crystal; space group; case; theory; remark; (1-/2-) level relative to the valence band maximum [eV]; pressure coefficient of the (-1/-2) charge transition level with respect to the valence band edge [meV/GPa]; pressure derivative of the (-1/-2) level depth below the conduction-band minimum [meV/GPa]
monoclinic HfO2; P21/c; Co on Hf's site, in its lowest form at each charge; HSE06; not checked against measurements; 2.15; 26; -26